First-principles data

Q: What does r2SCAN meta-GGA give for the (110) surface of Cs2Ni3S4 in Fmmm (5.0 Å film) (remark: doubtful: the cells may differ in a second way, such as a distortion that only some of them made, so their differences needn't come from the stated change)?
A: The ionization potential is 2.93 eV.

Q: What does DFT (PBEsol) give for the AgBr3 (11-20) surface in No. 166 (4.2 Å thick)?
A: The ionization potential is 6.17 eV.

Task: estimate the DFT (PBEsol) result for the YbCsI3 (001) surface in No. 62 (12.5 Å thick).
Answer: ionization potential 3.60 eV

Q: What does HSE12 give for the PtCs2F4Cl2 (100) surface in No. 139 (3.5 Å thick)?
A: The ionization potential is 7.90 eV.